Calculated properties

With r2SCAN+rVV10, we obtain for the reaction O-H* + Ru(C6H6)(chd) → O-Ru(C6H6)(chd·H)* (Ru(C6H6)(chd) = (benzene)(1,3-cyclohexadiene)ruthenium) at a full inhibitor layer of bis(dimethylamino)dimethylsilane (bound by SiMe2(NMe2)2 + H* → SiC4H12N* + C2H7N; 0.7 per nm²) on SiOCH, modeled as methylated amorphous SiO2 with 2.8 Si-CH3 and 1.4 OH per nm² (1.45 nm² cell) (remark: a spectator ligand has slipped on or left its metal; one patch of a glass that a learned potential made; the slab may have a lower form) a reacting H-C distance at the transition state of 1.49 Å, a reacting Ru-O distance at the transition state of 2.24 Å, a reacting O-H distance at the transition state of 1.36 Å and a reacting Ru-C distance at the transition state of 2.18 Å.